DFT results

We ran OFR2 on KGa (Pnma, No. 62) (remark: doubtful) and found that its D(E) averaged from about 0.2 eV below to about 0.2 eV above EF is 0.171 states/eV per atom.
When the (100) surface of SrIrPdGa2 (P4/nmm) (4.3 Å film) is calculated with DFT (r2SCAN) (remark: doubtful), the D(E) averaged from about 0.2 eV below to about 0.2 eV above EF is 0.501 states/eV per atom.
When Zr3In (P63/mmc) is calculated with DFT (LDA), the D(E) averaged from about 0.2 eV below to about 0.2 eV above EF is 0.992 states/eV per atom.
We ran DFT (r2SCAN) on Nb₂Te₃ (C2/m, No. 12) (remark: doubtful: it relaxed to a cell whose proportions differ from the given one's by over 8%) and found that its D(E) averaged from about 0.2 eV below to about 0.2 eV above EF is 0.439 states/eV per atom.
We ran DFT-PBEsol on Ti₂AgAl₃ (P3m1, No. 156) and found that its D(E) averaged from about 0.2 eV below to about 0.2 eV above EF is 0.714 states/eV per atom, its isotropic shear modulus μ (Hill approximation) is 36.85 GPa, its modulus of elasticity (Hill average) is 98.97 GPa, its second-order elastic constant C11 is 151.2 GPa, its second-order elastic constant C12 is 88.75 GPa and its second-order elastic constant C13 is 59.19 GPa.
When a (010) surface slab of La₆AgIn₅ (roughly 8 Å in thickness, a {110} face of the cubic parent, outermost indium substituted with aluminum) is calculated with WC, the D(E) averaged from about 0.2 eV below to about 0.2 eV above EF is 1.236 states/eV per atom.
We ran r2SCAN+rVV10 on Co₃CuAl₄(110) (P4/mmm, No. 123) (film thickness 8.0 Å) and found that its D(E) averaged from about 0.2 eV below to about 0.2 eV above EF is 0.557 states/eV per atom.
When SnTe₃(100) (P4/nmm, No. 129) (film thickness 11.0 Å) is calculated with v2-sregTM (remark: doubtful), the D(E) averaged from about 0.2 eV below to about 0.2 eV above EF is 0.330 states/eV per atom.
When Zr5Zn (P4/mmm) is calculated with DFT-PBEsol, the D(E) averaged from about 0.2 eV below to about 0.2 eV above EF is 1.211 states/eV per atom.
When Sc3FeC4 (Immm) is calculated with hybrid DFT (HSE06), the D(E) averaged from about 0.2 eV below to about 0.2 eV above EF is 0.166 states/eV per atom, the spin polarization near EF is 2.31 % and the largest atomic spin magnetic moment is 2.604 Bohr magnetons.
We ran MS-B86bl on Pt₃NiAl₅ (P3m1, No. 156) and found that its D(E) averaged from about 0.2 eV below to about 0.2 eV above EF is 0.484 states/eV per atom.
When Hf₂CoNi₆(001) (C2/m, No. 12) (film thickness 5.9 Å) is calculated with optPBE-vdW, the D(E) averaged from about 0.2 eV below to about 0.2 eV above EF is 1.137 states/eV per atom, the spin polarization near EF is -35.56 % and the largest atomic spin magnetic moment is 0.907 Bohr magnetons.
When the (110) surface of Ti3SiO (Cmcm) (11.9 Å film) is calculated with DFT (LDA), the D(E) averaged from about 0.2 eV below to about 0.2 eV above EF is 0.672 states/eV per atom.
We ran r2SCAN+SOC on Ru₃Ir (P-6m2, No. 187) and found that its D(E) averaged from about 0.2 eV below to about 0.2 eV above EF is 0.744 states/eV per atom and its average Fermi velocity is 6.108 10⁵ m/s.
We ran HISS on MoRh₂(001) (Pnma, No. 62) (film thickness 12.3 Å) and found that its D(E) averaged from about 0.2 eV below to about 0.2 eV above EF is 0.459 states/eV per atom.
When Hf₅N₄(100) (I4/m, No. 87) (film thickness 10.6 Å) is calculated with hybrid DFT (HSE06), the D(E) averaged from about 0.2 eV below to about 0.2 eV above EF is 0.388 states/eV per atom.